Q: What does DFT-r2SCAN give for Fe2Ni2Cu (C2/m, #12)?
A: The maximum ρλ over the transport axes is 9.44 ×10⁻¹⁶ Ω m² and the current spin polarization is 71 %.

Task: estimate the DFT-r2SCAN result for Pt8Ga (I4/mmm).
Answer: Pt–Pt nearest-neighbor distance 2.72 Å and Pt–Ga nearest-neighbor distance 2.75 Å